Computed values

Calculations on Ti3Ni4P4 (Pm, no. 6) with r2SCAN meta-GGA yield an imaginary part of the dielectric constant due to interband transitions at 0.5 eV of 33, an imaginary part of the dielectric constant due to interband transitions at 0.75 eV of 44, an imaginary part of the dielectric constant due to interband transitions at 1 eV of 36, an imaginary part of the dielectric constant due to interband transitions at 1.25 eV of 29, an imaginary part of the dielectric constant due to interband transitions at 1.5 eV of 28 and an imaginary part of the dielectric constant due to interband transitions at 2 eV of 22.
Calculations on YHfRu2 (Fm-3m, no. 225) with r2SCAN meta-GGA yield an imaginary part of the dielectric constant due to interband transitions at 3 eV of 12 and an imaginary part of the dielectric constant due to interband transitions at 5 eV of 11.
Calculations on YSc2PtAu2In3 (Amm2, no. 38) with r2SCAN meta-GGA yield an imaginary part of the dielectric constant due to interband transitions at 0.5 eV of 16, an imaginary part of the dielectric constant due to interband transitions at 0.75 eV of 20, an imaginary part of the dielectric constant due to interband transitions at 1 eV of 32, an imaginary part of the dielectric constant due to interband transitions at 1.25 eV of 24, an imaginary part of the dielectric constant due to interband transitions at 1.5 eV of 26 and an imaginary part of the dielectric constant due to interband transitions at 2 eV of 22.
With r2SCAN meta-GGA, we obtain for Pd2TiGe (I4/mmm, no. 139) an imaginary part of the dielectric constant due to interband transitions at 3 eV of 19 and an imaginary part of the dielectric constant due to interband transitions at 5 eV of 7.4.
With r2SCAN meta-GGA, we obtain for MgHfPd6 (P4/mmm, no. 123) an imaginary part of the dielectric constant due to interband transitions at 3 eV of 13 and an imaginary part of the dielectric constant due to interband transitions at 5 eV of 7.7.
With r2SCAN meta-GGA, we obtain for La3Ag2In7 (R-3m) an imaginary part of the dielectric constant due to interband transitions at 3 eV of 17 and an imaginary part of the dielectric constant due to interband transitions at 5 eV of 5.4.
With r2SCAN meta-GGA, we obtain for Sc4HfIn5 (P4/mmm, no. 123) an imaginary part of the dielectric constant due to interband transitions at 3 eV of 15 and an imaginary part of the dielectric constant due to interband transitions at 5 eV of 11.
Calculations on Mg4Pt5Zn (P4/mmm) with r2SCAN meta-GGA yield an imaginary part of the dielectric constant due to interband transitions at 0.5 eV of 39, an imaginary part of the dielectric constant due to interband transitions at 0.75 eV of 16, an imaginary part of the dielectric constant due to interband transitions at 1 eV of 16, an imaginary part of the dielectric constant due to interband transitions at 1.25 eV of 20, an imaginary part of the dielectric constant due to interband transitions at 1.5 eV of 21 and an imaginary part of the dielectric constant due to interband transitions at 2 eV of 15.
With r2SCAN meta-GGA, we obtain for CaCu9Zn2 (I41/amd, no. 141) an imaginary part of the dielectric constant due to interband transitions at 3 eV of 8.0 and an imaginary part of the dielectric constant due to interband transitions at 5 eV of 4.1.
With r2SCAN meta-GGA, we obtain for SrRuRhGe2 (I-4m2, no. 119) an imaginary part of the dielectric constant due to interband transitions at 3 eV of 12 and an imaginary part of the dielectric constant due to interband transitions at 5 eV of 7.6.
Calculations on TaNi6Sn (P4/mmm) with r2SCAN meta-GGA yield an imaginary part of the dielectric constant due to interband transitions at 3 eV of 18 and an imaginary part of the dielectric constant due to interband transitions at 5 eV of 9.0.
With r2SCAN meta-GGA, we obtain for CaAu2Zn3 (C2/m, no. 12) an imaginary part of the dielectric constant due to interband transitions at 0.5 eV of 130, an imaginary part of the dielectric constant due to interband transitions at 0.75 eV of 85, an imaginary part of the dielectric constant due to interband transitions at 1 eV of 53, an imaginary part of the dielectric constant due to interband transitions at 1.25 eV of 34, an imaginary part of the dielectric constant due to interband transitions at 1.5 eV of 23 and an imaginary part of the dielectric constant due to interband transitions at 2 eV of 12.
Calculations on Mg3Pt3Al (Cmmm, no. 65) with r2SCAN meta-GGA yield an imaginary part of the dielectric constant due to interband transitions at 3 eV of 7.9 and an imaginary part of the dielectric constant due to interband transitions at 5 eV of 5.5.
Calculations on FeAgAl2 (P4/mmm) with r2SCAN meta-GGA yield an imaginary part of the dielectric constant due to interband transitions at 3 eV of 14 and an imaginary part of the dielectric constant due to interband transitions at 5 eV of 12.
With r2SCAN meta-GGA, we obtain for TaNb6Ru (I4/mmm, no. 139) an imaginary part of the dielectric constant due to interband transitions at 0.5 eV of 112, an imaginary part of the dielectric constant due to interband transitions at 0.75 eV of 85, an imaginary part of the dielectric constant due to interband transitions at 1 eV of 55, an imaginary part of the dielectric constant due to interband transitions at 1.25 eV of 39, an imaginary part of the dielectric constant due to interband transitions at 1.5 eV of 35 and an imaginary part of the dielectric constant due to interband transitions at 2 eV of 29.
With r2SCAN meta-GGA, we obtain for PdAgZn14 (P4/mmm) an imaginary part of the dielectric constant due to interband transitions at 3 eV of 11 and an imaginary part of the dielectric constant due to interband transitions at 5 eV of 3.5.
Calculations on Ba3Ta2O7 (I4/mmm, no. 139) with r2SCAN meta-GGA yield an imaginary part of the dielectric constant due to interband transitions at 3 eV of 0.16 and an imaginary part of the dielectric constant due to interband transitions at 5 eV of 1.2.
With r2SCAN meta-GGA, we obtain for Ga6Al (P4/mmm) an imaginary part of the dielectric constant due to interband transitions at 0.5 eV of 151, an imaginary part of the dielectric constant due to interband transitions at 0.75 eV of 103, an imaginary part of the dielectric constant due to interband transitions at 1 eV of 89, an imaginary part of the dielectric constant due to interband transitions at 1.25 eV of 82, an imaginary part of the dielectric constant due to interband transitions at 1.5 eV of 75 and an imaginary part of the dielectric constant due to interband transitions at 2 eV of 28.
Calculations on CaLa2Au3 (Cmmm, no. 65) with r2SCAN meta-GGA yield an imaginary part of the dielectric constant due to interband transitions at 3 eV of 3.4 and an imaginary part of the dielectric constant due to interband transitions at 5 eV of 7.8.
With r²SCAN+rVV10, we obtain for Sr2AgAs (Amm2) an imaginary part of the dielectric constant due to interband transitions at 0.5 eV of 17, an imaginary part of the dielectric constant due to interband transitions at 0.75 eV of 8.7, an imaginary part of the dielectric constant due to interband transitions at 1 eV of 6.4, an imaginary part of the dielectric constant due to interband transitions at 1.25 eV of 5.3, an imaginary part of the dielectric constant due to interband transitions at 1.5 eV of 7.6 and an imaginary part of the dielectric constant due to interband transitions at 2 eV of 17.
With r2SCAN meta-GGA, we obtain for La7Co2Ag2 (Imm2, no. 44) an imaginary part of the dielectric constant due to interband transitions at 0.5 eV of 114, an imaginary part of the dielectric constant due to interband transitions at 0.75 eV of 68, an imaginary part of the dielectric constant due to interband transitions at 1 eV of 46, an imaginary part of the dielectric constant due to interband transitions at 1.25 eV of 33, an imaginary part of the dielectric constant due to interband transitions at 1.5 eV of 28 and an imaginary part of the dielectric constant due to interband transitions at 2 eV of 20.
Calculations on Ca2IrZn6 (P-3m1, no. 164) with r2SCAN meta-GGA yield an imaginary part of the dielectric constant due to interband transitions at 3 eV of 11 and an imaginary part of the dielectric constant due to interband transitions at 5 eV of 3.7.
With r2SCAN meta-GGA, we obtain for Y3Al2Ge4 (P-1) an imaginary part of the dielectric constant due to interband transitions at 0.5 eV of 56, an imaginary part of the dielectric constant due to interband transitions at 0.75 eV of 40, an imaginary part of the dielectric constant due to interband transitions at 1 eV of 34, an imaginary part of the dielectric constant due to interband transitions at 1.25 eV of 31, an imaginary part of the dielectric constant due to interband transitions at 1.5 eV of 26 and an imaginary part of the dielectric constant due to interband transitions at 2 eV of 26.
With r2SCAN meta-GGA, we obtain for V2RhPd (P4/mmm, no. 123) an imaginary part of the dielectric constant due to interband transitions at 0.5 eV of 51, an imaginary part of the dielectric constant due to interband transitions at 0.75 eV of 43, an imaginary part of the dielectric constant due to interband transitions at 1 eV of 36, an imaginary part of the dielectric constant due to interband transitions at 1.25 eV of 38, an imaginary part of the dielectric constant due to interband transitions at 1.5 eV of 41 and an imaginary part of the dielectric constant due to interband transitions at 2 eV of 33.